Ca2RuGa3 (P63/mmc)
functional: PET-OMAD-S (machine-learned potential)
remark: without LO-TO splitting
top zone-centre optical mode: 229 cm⁻¹

Al<sub>2</sub>PdPt<sub>8</sub> (C2/m)
functional: EAM (force field)
remark: without LO-TO splitting
top zone-centre optical mode: 291 cm⁻¹

Al<sub>5</sub>Ir<sub>4</sub>Ta (P4/mmm)
functional: GGA-PBEsol
remark: without LO-TO splitting
top zone-centre optical mode: 444 cm⁻¹

CuAgBa<sub>2</sub> (R3m)
functional: PET-OMat-S (machine-learned potential)
remark: without LO-TO splitting
top zone-centre optical mode: 138 cm⁻¹

Al<sub>3</sub>NiMn<sub>2</sub> (P4/mmm)
functional: GGA-PBEsol
remark: without LO-TO splitting
top zone-centre optical mode: 345 cm⁻¹

SrBa<sub>2</sub>Sb<sub>2</sub> (P-3m1)
functional: GGA-PBEsol
remark: without LO-TO splitting
top zone-centre optical mode: 119 cm⁻¹

Ni<sub>4</sub>Sc<sub>3</sub>Y (R-3m)
functional: GGA-PBEsol
remark: without LO-TO splitting
top zone-centre optical mode: 267 cm⁻¹

IrSbP (P2<sub>1</sub>/c)
functional: GGA-PBEsol
remark: without LO-TO splitting
top zone-centre optical mode: 469 cm⁻¹

Ti<sub>2</sub>HfSiO<sub>8</sub> (Cmm2)
functional: MACE-MPA-0 (machine-learned potential)
remark: without LO-TO splitting
top zone-centre optical mode: 805 cm⁻¹

InSbO3 (R3m)
functional: GGA-PBEsol
remark: without LO-TO splitting
top zone-centre optical mode: 664 cm⁻¹

PdMoV<sub>2</sub> (P4/mmm)
functional: PET-OMAD-S (machine-learned potential)
remark: without LO-TO splitting
top zone-centre optical mode: 297 cm⁻¹

CoRh (C2/m)
functional: GGA-PBEsol
remark: without LO-TO splitting
top zone-centre optical mode: 261 cm⁻¹

Cr<sub>2</sub>Sc<sub>2</sub>CSi<sub>2</sub> (C2/m)
functional: r²SCAN
remark: without LO-TO splitting
top zone-centre optical mode: 759 cm⁻¹

Au4In3Sb3 (P3m1)
functional: r²SCAN
remark: without LO-TO splitting
top zone-centre optical mode: 134 cm⁻¹

Nb<sub>4</sub>TaSi<sub>3</sub> (I4/mcm)
functional: PET-OMat-S (machine-learned potential)
remark: without LO-TO splitting
top zone-centre optical mode: 404 cm⁻¹

Ni<sub>8</sub>Pt<sub>2</sub>Fe (C2/m)
functional: GGA-PBEsol
remark: without LO-TO splitting
top zone-centre optical mode: 272 cm⁻¹